Fe–La pair (neutral atoms, isolated), different orbitals for different spins, lowest state found by scalar-relativistic MP2 (remark: less sure, as one determinant describes the pair poorly; unlike r2SCAN's) => number of spin-up minus spin-down electrons with the atoms 1.8 Å apart 3, number of spin-up minus spin-down electrons with the atoms 2 Å apart 3
WC-type TaN, S_Ta by PBEsol (remark: a doubtful electronic state; not checked against measurements) => hydrostatic strain-induced shift in formation energy at ΔV/V = -1.5% 40 meV, hydrostatic strain-induced shift in formation energy at ΔV/V = +1.5% -54 meV, formation energy shift under -2% in-plane biaxial strain on (001) 63 meV, formation energy shift under +2% in-plane biaxial strain on (001) -222 meV, change in defect formation energy at -1% strain under uniaxial stress along [100] 16 meV, change in defect formation energy at +1% strain under uniaxial stress along [100] -36 meV
AlN(0001), with NH2 on three in four of the top Al atoms and NH3 on the rest, reaction N-H* + RuCp2 → N-Ru(C5H5)* + CpH (RuCp2 = bis(cyclopentadienyl)ruthenium), 1.00 nm² cell, gas at 10 Pa by transition-state theory on rev-vdW-DF2//r2SCAN+rVV10 (remark: this method missed its lab check on sticking probabilities; the polar slab has an unscreened field) => Arrhenius activation energy of the surface reaction starting from the adsorbed state at 250 °C 3.39 eV, log10 of the first-order rate constant for reaction of the adsorbed species, in s⁻¹, at 250 °C -19.8, log10(k_−1/s⁻¹) for the reverse step at 250 °C 12.8, lg of the reactive collision probability at the surface at 250 °C -32.6
La_ad on Si-terminated LaSi2(001) (ThSi2 prototype), most stable bulk-truncated termination by PBEsol (remark: not checked against measurements; this ideal face wouldn't be stable in equilibrium) => E_form^eff (T = 300 °C, vs. bulk crystal at exact stoichiometry) 1.94 eV
monoclinic HfO2, P_O, charge +1, at a 3-fold site of O, C1 symmetry, atom: the defect's P, with 1 O and 3 Hf as neighbours by RPBE at r2SCAN's lattice => highest local vibrational mode (LVM) frequency with only this atom allowed to move 469 cm-1
EtSH adsorbed on hydroxylated β-Ga2O3(010), with 5.8 terminal OH and 5.8 bridging OH per nm², coverage 0.73 per nm², intact by rev-vdW-DF2//r2SCAN+rVV10 (remark: not checked against measurements) => Ead (negative values indicate attraction to the surface) -0.72 eV
SiH3OC(CH3)(CHC(CH3)(O)) adsorbed on Sc/Si-terminated ScSi(010) (axes c < a < b) by rev-vdW-DF2 (remark: the program warned about an electronic state; a lower, chelated state may have been missed) => d_min(C–Sc), adsorbate C to surface Sc 2.42 Å, d_min(O–Sc), adsorbate O to surface Sc 2.01 Å, d_min(H–Sc), adsorbate H to surface Sc 1.98 Å, shortest Si_ads–Si_surf distance 2.74 Å, d_min(Si–Sc), adsorbate Si to surface Sc 2.78 Å, longest C-C bond length in the adsorbate 1.52 Å
amorphous In-Zn oxide (In:Zn = 2:1), In atom (bonded to 4 O; 3.65 Å from the defect) at interstitial H (charge -1; as H on metal; nearest metals In at 1.8 Å, In at 1.9 Å, Zn at 2.9 Å, In at 3.0 Å and Zn at 3.4 Å) by r²SCAN (remark: not checked against measurements; a learned potential made the glass; usually not the lowest form at this charge; without the cell's charged background, about 0.2 eV higher per unit of positive charge; with the core hole its sign may differ) => initial-state indium 1s core-electron binding energy minus its mean value in the film without defects 0.37 eV, initial-state indium 1s core-electron binding energy minus that of the same atom without the defect -0.01 eV
reaction MoH2Cp2(g) + 2 NH3(g) → Mo(s) + 4 C2H4(g) + 2 HCN(g) by optB88-vdW//rev-vdW-DF2 (remark: this method missed its lab check, putting depositions too far uphill) => ΔEel for the reaction 3.68 eV, reaction free energy ΔG(T = 200 °C, pi = 1 bar for each gas) 0.87 eV, reaction free energy ΔG(T = 300 °C, pi = 1 bar for each gas) 0.32 eV, reaction free energy ΔG(T = 400 °C, pi = 1 bar for each gas) -0.22 eV
AlMe2Cl adsorbed on hydroxylated monoclinic ZrO2(-111), with 2.3 terminal OH, 2.3 bridging OH and 2.3 H2O per nm², coverage 0.75 per nm², intact by ωB97M-V//r2SCAN+rVV10 (remark: not checked against measurements; a bond of the surface opens) => binding energy relative to ½ (Me2AlCl)2 in the gas phase (negative = more stable than the free molecule) -1.60 eV
F at the asymmetric 61.9° grain boundary (1 -5 5)/(-7 -1 1) (Σ17) in fluorite CoSi2, lowest arrangement found, 3.96 solute atoms per nm² by r²SCAN (remark: the solute changed the boundary's structure; a lower structure may exist) => nearest-neighbor F-Si distance (shortest) 1.62 Å, mean net atomic charge of the F solutes from Bader analysis -0.91 e, mean Voronoi cell volume of solute F 15.7 Å³
chlorine substituting for oxygen in amorphous indium gallium zinc oxide (In:Ga:Zn = 4:2:3), mean over sites, EF = Ec, versus ½Cl2 and ½O2 by HSE06 (remark: a learned potential made the glass; not checked against measurements; some of its traps are shallow in r2SCAN, and may ionise in a larger cell) => formation energy in charge state -1 3.60 eV
interstitial O2 in a-InGaZnO with In:Ga:Zn = 2:3:1, site: beside a void, species at charge 0: triplet O2, metal bonds: In at 2.56 Å for one O and none for the other, Fermi level: CBM, reference: O2 gas by r²SCAN (remark: a learned potential made the glass; not checked against measurements, and a related check on crystals missed; without dispersion; one site in one model) => formation energy in charge state 0 0.77 eV, formation energy in charge state -1 0.45 eV, formation energy in charge state -2 -0.08 eV
isolated Ta adatom on Co(0001) at an A step (square microfacet) by transition-state theory on r2SCAN+rVV10 with RPBE's prefactor (remark: this method missed its lab check on barriers) => hop frequency per pathway for crossing the descending step at 25 °C 3.4e-09 s⁻¹, hop frequency per pathway for crossing the descending step at 100 °C 4.9e-05 s⁻¹, hop frequency per pathway for crossing the descending step at 250 °C 2.8 s⁻¹, hop frequency per pathway for crossing the descending step at 400 °C 1200 s⁻¹
gas-phase reaction RhH(PF3)4 + NH3 → Rh(NH2)(PF3)4 + H2 by ωB97M(2)//PBE0-D3(BJ) (remark: not checked against measurements; a species has a lower, rearranged form) => enthalpy of reaction at 298 K 303.0 kJ/mol
three-coordinated Si defect (2 × Si, 1 × O neighbors) near the interface of Si(001) with Al2O3, 0.6 Å into the Si from interface 2, the lower (001) face of Si against Al2O3, total charge 0, reaction: Si• + H2 → Si-H + H by HISS + transition-state theory with a kT/h prefactor (remark: one path at one site in one model; the released atom ends up bonded, not free; the same calculation in HSE06 missed its lab check) => log10(kf/s⁻¹) with zero-point energy correction at 125 °C 2.7, log10(kf/s⁻¹) with zero-point energy correction at 400 °C 7.1
4H-SiC (space group P63mc), Co on Si's site, 4H polytype, charge -2, spin 3/2, on the hexagonal site of Si, about C3v symmetry, nucleus: Si with 4 C at 1.82 to 1.91 Å, 3.07 Å from the atom with the most spin, mean of 3 alike by r2SCAN on HSE06 geometries => Voronoi spin population of the atom 0.012 electrons
organosilicate glass (SiCOH) with one methyl group to each Si (modelled as Si22C22O33H66), one H2O molecule, at one cell's bottleneck, centred 1.65 Å from the nearest atom of the undisturbed glass, closest contact H to H 2.07 Å, at the transition state by r2SCAN+rVV10 (remark: the glass is a bond-switching model; a lower path may be missing) => overall charge on the molecule by Bader partitioning -0.02 e, max. bond length (molecule) 0.971 Å, largest atomic displacement u_max (glass atoms only) 1.27 Å, glass strain energy 0.22 eV
amorphous In-Zn oxide (In:Zn = 5:1), In atom (neighbours O at 2.08, 2.12, 2.19, 2.19, 2.22 and 2.29 Å; nearest metal In at 3.01 Å; 4.08 Å from the defect) at interstitial H (charge 0; as H on metal; nearest metals In at 2.0 Å, In at 2.1 Å, Zn at 3.1 Å, In at 3.2 Å and In at 3.5 Å) by LAK on r2SCAN geometries (remark: a learned potential made the glass; the structure isn't a minimum in HSE06; this form is never the stable one in HSE06) => s-channel spin population in the atom's projector augmented-wave sphere -0.003 electrons, p component of the local spin magnetization in the PAW sphere 0.000 electrons, local d spin magnetization in the PAW sphere 0.006 electrons
gas-phase dissociative electron attachment e⁻ + GeH3(SMe) → GeH2(SMe) + H⁻ by ωB97M-V//ωB97X-D3(BJ) (remark: not checked against measurements) => minimum energy thermochemically required for the reaction at 0 K 2.63 eV
quartz (SiO2) (space group P3221, No. 154), Al_Si–V_O, energetically preferred configuration in each charge state by HSE06 (remark: not checked against measurements) => lowest eigenvalue of the elastic dipole tensor in charge state -1, with the Fermi level at the VBM (positive for lattice expansion) -3.0 eV, middle principal elastic dipole moment at charge -1, Fermi level at VBM (sign convention: positive expands the crystal) 1.6 eV, maximum eigenvalue of the elastic dipole tensor Pij for q = -1 and EF = E_VBM (positive = expansive) 4.2 eV
silver interstitial in amorphous Hf41Si11N48, starting positions at the largest voids, after relaxation, mean over sites by RPBE on r2SCAN geometries (remark: the same calculation in r2SCAN missed its lab check; a learned potential made the glass; single hops understate the barrier to diffusion) => minimum single-hop barrier 1.09 eV, solution energy at the easiest hop's saddle against bulk Ag 2.25 eV
Y-substituted wurtzite GaN (33.3% cation-site substitution), (0001) film, 0% biaxial strain, one Ga32Y16N48 SQS, single-domain by r²SCAN (remark: not checked against measurements) => C11 233 GPa, C12 125 GPa, C13 115 GPa, C33 214 GPa, C44 63 GPa
amorphous InGaZnO4, In atom (bonded to 5 O; 3.15 Å from the defect) at an O vacancy holding one H (charge +1; as H on metal; the missing O was bonded to 1 In, 1 Ga and 2 Zn; nearest metals Ga at 1.9 Å, Zn at 2.3 Å, Zn at 2.4 Å, In at 2.5 Å and Zn at 3.2 Å) by HSE06 on r2SCAN geometries (remark: such values missed their lab check, which had only other elements; a learned potential made the glass) => ¹¹⁵In C_Q 331 MHz